First-principles data

When an O vacancy near the SiO2/4H-SiC interface on the polar basal-plane faces (3.5 Å into the amorphous SiO2 from interface 1, the Si face, (0001), of 4H-SiC against SiO2, total charge 0, reaction: Si-Si + a free H atom → Si• + H-Si, or a bridge of H) is calculated with RPBE (remark: one path at one site in one model; the start is hardly a minimum; the reactants have a lower arrangement; not checked against measurements), the initial-state energy vs. neutral site plus a gas-phase H atom is 0.60 eV.